* cuprite Cu₂O, vacancy-H pair (v_O–Hᵢ), charge +1, D2d but nearly Td symmetry, atom: the defect's H, with 4 Cu as neighbours: r2SCAN (remark: the H fills the vacancy) Einstein frequency along the stiffest axis (all other atoms fixed) 1311 1/cm, Einstein-oscillator wavenumber ν̃_E for one atom vibrating along its second-stiffest axis in an otherwise rigid lattice 1308 1/cm, ν̃_E (softest axis, all other atoms fixed) 1230 1/cm
* the gas-phase dissociative electron attachment e⁻ + GaMe2(OtBu) → GaMe2 + OtBu⁻: r²SCAN-D4//ωB97X-D3(BJ) (remark: not checked against measurements) reaction threshold energy from thermochemistry at 0 K 2.21 eV
* gaseous [ZnMe(NEtMe)]2: PBE0-D3(BJ) Zn-C bond length (central atom to ligand) 1.949 Å, Zn-N bond length (central atom to ligand) 2.036 Å, IAO atomic charge at the Zn centre 1.28 e, Bader charge of the central Zn atom 0.98 e, d(M···M), M = central atom 2.884 Å
* SiOBr + Br⁻ channel of DEA to gaseous SiOBr₂: PBE0-D3(BJ)//ωB97X-D3(BJ) (remark: not checked against measurements) reaction threshold energy from thermochemistry at 0 K 0.25 eV
* ZnO, S-Li pair (S_O–Liᵢ), q = +1: r2SCAN (remark: such values missed their lab check, which had only other elements) average change in zinc 2p binding energy from its perfect-crystal value for 2 atoms 2.0 Å from the defect center (initial-state approximation) 1.25 eV, initial-state shift in Zn 2p core-electron binding energy (ΔCEBE) from its perfect-crystal value, for a single atom 2.6 Å from the defect center 0.83 eV, average change in zinc 2p binding energy from its perfect-crystal value for 2 atoms 3.0 Å from the defect center (initial-state approximation) 0.80 eV, initial-state shift in Zn 2p core-electron binding energy (ΔCEBE) from its perfect-crystal value, for a single atom 3.3 Å from the defect center 0.78 eV, average change in zinc 2p binding energy from its perfect-crystal value for 2 atoms 3.5 Å from the defect center (initial-state approximation) 0.68 eV
* Heusler SnNi₂Sc (Fm-3m, no. 225), r2SCAN lattice parameters and atomic positions: HSE06 specific Sharvin conductance, (001) plane 0.532 ×10¹⁵ S/m², specific Sharvin conductance, (110) plane 0.587 ×10¹⁵ S/m², specific Sharvin conductance, (111) plane 0.614 ×10¹⁵ S/m²
* NiAl(110) (clean surface), surface Al atom (bonded to 6 Ni and 3 Al, and to F of the adsorbate; 0.2 Å above the adsorbate-free surface's top heavy atom; one of 4 alike) beside intact adsorbed MoF6, θ = 1.08 nm⁻²: r²SCAN+rVV10 (remark: partly dissociated, with a bond stretched by over 18%) minimum bond distance r_min(Al–Ni) 2.47 Å, length of the longest aluminum–nickel bond 2.66 Å, shortest Al-Al bond distance 2.83 Å, Al-Al bond length (max) 2.99 Å, interatomic distance of the Al-F bond (substrate to adsorbate) 1.82 Å
* gas-phase reaction TaF5(CO) → TaF5 + CO: a collision-limit estimate on CCSD(T)//PBE0-D3(BJ) (remark: not checked against measurements; at the collision or kT/h limit) upper limit of log10 k∞ (k∞ in s⁻¹) at 200 °C 13.0
* P at the (21-31) twin boundary in hcp Ru, interstitial, 3.21 solute atoms per nm²: r²SCAN + Landauer transport (remark: this method missed its lab check on pure metals' clean boundaries; may not be converged) change in specific resistance relative to the clean grain boundary -0.028 fΩ m², resistance–area product (RA) 0.739 fΩ m², mean probability of electron backscattering at the interface 52.8 %, conductance per area from the Landauer formula 0.7145 ×10¹⁵ S/m²
* wurtzite Ga₀.₇₅Sc₀.₂₅N with 8.33% Gd on the cation sublattice, 0 GPa, Ga₃₂Sc₁₂Gd₄N₄₈ quasirandom supercell, single configuration: PBEsol (remark: not checked against measurements) ε⊥^S (static, E ⊥ c) 11.63, static dielectric constant parallel to c at constant strain, ε∥^S 14.84
* hexagonal La₂O₃ (P-3m1, no. 164), substitutional Cd impurity at the La site (CdLa): HSE06 (remark: this charge state isn't settled) nearest-neighbour distance dNN of Cd (neighbour: O), charge +3 2.11 Å, displacement of Cd from the lattice site in charge state +3 0.39 Å
* bare Co(0001), reaction Hf(NMe2)4 → C8H23HfN4* + H* (by C-H scission; Hf(NMe2)4 = tetrakis(dimethylamido)hafnium) at a full inhibitor layer of (dimethylamino)trimethylsilane (bound by SiMe3(NMe2) → SiC5H14N* + ½ H2; 2.0 per nm²), 1.47 nm² cell: r²SCAN+rVV10 (remark: an unconfirmed saddle; the inhibitors move aside, over an unknown barrier) q_Bader of the reacting Co atom at the transition state 0.12 e, q_Bader of the reacting C atom at the transition state 0.24 e, q_Bader of the reacting H atom at the transition state -0.22 e
* amorphous InGaZnO4 (cooled at 270 K/ps), Ga atom (bonded to 5 O at 1.85 to 2.12 Å), defect-free, quenched sample 8: HSE06 on r²SCAN geometries (remark: such values missed their lab check; a learned potential made the glass) C_Q(⁷¹Ga) -30.4 MHz
* Cl at the Σ11 (113)[1-10] symmetric tilt grain boundary in fcc Ir, substitutional at Ir site, 2.72 solute atoms/nm²: r2SCAN d_min(Cl-Ir) 2.28 Å, QTAIM (Bader) atomic charge of the Cl solute -0.33 e, segregation-induced normal expansion of the grain boundary, relative to the undecorated boundary 0.06 Å
* Si(001)-2×1 surface without adsorbates, band of the bend of SiH bonded to three Si (2 modes per cell) at the reacting site after the step Si2H6(g) → Si2H5* + H* (at the two atoms of one dimer (bare Si and bare Si)), simulation cell of 2.4 nm²: rev-vdW-DF2 (remark: not checked against measurements; the product may have lower forms) IR intensity per cell with the field normal to the surface 0.1 km/mol
* the reaction CH3OH* → CH2OH* + H* on Rh(111) precovered with 6.0 CO per nm², 1.01 nm² cell: harmonic transition-state theory on rev-vdW-DF2 (remark: this method missed its lab check on clean surfaces' barriers) log10(kf/s⁻¹) at 200 °C 6.4, log10(kf/s⁻¹) at 300 °C 7.5, log10(kf/s⁻¹) at 400 °C 8.3, lg(k_rev/s⁻¹) at 300 °C, site-normalised, unit coverages 7.3
* alpha-quartz SiO₂, Sn-vacancy pair (SnSi–VO), charge +1, spin 1/2, about C1 symmetry, nucleus: O with 1 Si at 1.60 Å and 1 Sn at 1.95 Å, 1.95 Å from the atom with the most spin: HSE06 (remark: this charge is never the stable one) l = 1 component of the spin population in the atom's PAW sphere 0.106 electrons
* gaseous WF4(OH), name: tetrafluoro(hydroxo)tungsten: ωB97X-D3(BJ) maximum Hirshfeld spin population ρs(F) 0.07, integrated spin density on the OH ligand (Hirshfeld partitioning) 0.06
* gas-phase dissociation SnH3(OMe) → SnH2(OMe) + H: r²SCAN-D4//ωB97X-D3(BJ) (remark: not checked against measurements) bond dissociation energy (BDE) at 0 K 2.98 eV
* aqueous conversion of [Hg(C2H3N3)(OH)(H2O)2]⁺ (seesaw, singlet, ligand bound by 1 ring N, protonated at ring N) to [Hg(C2H3N3)(OH)(H2O)3]⁺ (trigonal bipyramidal, singlet, ligand bound by 1 ring N, protonated at ring N), balanced by liquid water; ligand, in any protonation state: 1,2,4-triazole: ωB97M-V/SMD//B3LYP-D4 with 12 explicit outer waters and a learned potential's vibrations (remark: not checked against measurements; unsure by about 10 kJ/mol) standard free energy change ΔG° at 25 °C 13.0 kJ mol⁻¹
* orthorhombic NiSi (Pnma, no. 62), freestanding NW (wire axis ∥ [010], D = 1.28 nm), 36 atoms/cell, cell formula Ni₁₈Si₁₈, 300 K, I ∥ wire axis: r2SCAN (remark: not checked against measurements) Sharvin conductance 7.81 G₀, conductance per unit cross-section in the ballistic limit 0.472 ×10¹⁵ S/m², specific ballistic conductance (G/A) divided by its bulk value 0.833, σ/σ_bulk (same constant τ) 0.523
* gaseous Zn(SiMe3), name: (trimethylsilyl)zinc: ωB97X-D3(BJ) zero point energy (ZPE) 3.033 eV
* bilayer of α-In2Se3-type In2S3 (fourfold side up) on α-In2Se3-type In2S3 (fourfold side down) in AbBcA CaBbC stacking, stacking sequence read from the bottom up, capital letters denote anions: LDA (remark: not checked against measurements) energy relative to AbBcA BcAaB stacking 7.62 meV per unit cell, d_int (distance between the layers' facing atomic planes) 2.834 Å, interlayer shear mode (SM) frequency for rigid layers 14.9 1/cm, rigid-layer breathing mode frequency 27.5 1/cm
* InP, substitutional Ti impurity at the In site (TiIn), q = +1: HSE06 Ti self-force constant (same in all directions) 12.4 eV/Å²
* gas-phase ion-pair formation e⁻ + ZnCpCl → ZnCl⁻ + Cp⁺ + e⁻: PBE0-D3(BJ)//ωB97X-D3(BJ) (remark: not checked against measurements) reaction threshold energy from thermochemistry at 0 K 9.00 eV
* I adsorbed on clean Al(111), coverage 3.6 nm⁻², cell area 0.83 nm²: RPBE//r²SCAN+rVV10 (remark: r2SCAN+rVV10 missed its lab check on level shifts) work function 4.49 eV, work function change upon surface modification 0.47 eV
* H at an interstitial site in amorphous In-Ga-Zn oxide (In:Ga:Zn = 1:1:2 at. ratio): HSE06 (remark: a learned potential made the glass; not checked against measurements; the RPA puts such levels lower in energy; some of its traps are shallow in r2SCAN, and may ionise in a larger cell) standard deviation across samples of the thermodynamic (+1/-1) transition level, each charge state at its most stable site 0.20 eV
* amorphous MoO₃ with an OH density of 4.1 nm⁻², as a model of native Mo oxide, reaction AcOH → OAc* + H* (by O-H scission; AcOH = acetic acid), 1.46 nm² slab cell, gas phase at 10 Pa: transition-state theory on r²SCAN+rVV10 (remark: this method missed its lab check on sticking probabilities; a lower path may exist; one patch of a glass that a learned potential made; the product can fall back, so it assumes a further step that takes 1 s; with estimated vibrations) log10 of the site-normalized net reaction rate in s⁻¹ at 150 °C, with competing channels neglected -7.6, log10 of the site-normalized net reaction rate in s⁻¹ at 250 °C, with competing channels neglected -8.7, log10 of the site-normalized net reaction rate in s⁻¹ at 350 °C, with competing channels neglected -9.6, log10 of the site-normalized net reaction rate in s⁻¹ at 450 °C, with competing channels neglected -10.2
* Cl at an interstitial site in amorphous In-Ga-Zn oxide (In:Ga:Zn = 1:2:1 at. ratio), site where it relaxes to chloride at q = -1, with a Cl–Zn bond of 2.28 Å and a Cl–In bond of 2.94 Å, Fermi level at the CBM, referenced to ½Cl₂: HSE06 (remark: a learned potential made the glass; not checked against measurements; one site in one model; includes a lasting rearrangement of the glass) formation energy at charge -1 -0.91 eV
* cubic TiN (Fm-3m, no. 225), V_Ti–S complex: r²SCAN+rVV10 on rescaled r²SCAN geometries (remark: not checked against measurements; the small cell strains the interstitial, raising its energy) log10 of the vacancy-to-host-atom ratio at which half of the sulfur is trapped at 100 °C -31.6, log10 of the vacancy-to-host-atom ratio at which half of the sulfur is trapped at 400 °C -17.9, log10 of the vacancy-to-host-atom ratio at which half of the sulfur is trapped at 800 °C -11.5
* gas-phase reaction V(OMe)4 + H2O → V(OH)(OMe)3 + MeOH: ωB97M(2)//PBE0-D3(BJ) (remark: not checked against measurements; the barrier from the reactants' complex may be much higher) one-step enthalpic barrier at 298 K, measured from the isolated reactants 15.6 kJ mol⁻¹
* the gas-phase dissociative ionization e⁻ + PFBr2 → PBr2 + F⁺ + 2 e⁻: ωB97M-V//ωB97X-D3(BJ) (remark: not checked against measurements) reaction threshold energy from thermochemistry at 0 K 22.37 eV